Compound & Symmetry & Theory & Remark & Mixing energy relative to MgCdZnS₃ and MgCdZnSe₃ in the Imm2 structure [meV/atom] \\
\hline
Mg₂Cd₂Zn₂Se₅S & C2, No. 5 & HSE06 & doubtful: it includes the strain energy of another functional's geometry & -0.019 \\
MgCdZnSe₂S & C2, No. 5 & HSE06 & doubtful: it includes the strain energy of another functional's geometry & 7.502 \\
MgCdZnSeS2 & C2 & SOGGA11-X & doubtful: it includes the strain energy of another functional's geometry & 1.822 \\